Compound; Space group; Functional; n(0); Clamped-ion dielectric permittivity ε(∞); Refractive index at a wavelength of 589 nm; Zero-frequency electronic birefringence Δn(0); Optical anisotropy Δn (589 nm); Threshold energy for direct absorption of 1 per micrometer [eV]
monoclinic Li2CeCu2S4; C2/m, no. 12; r2SCAN shifted to the HSE06 gap; 2.69; 7.25; 3.23; 0.547; 1.064; 1.50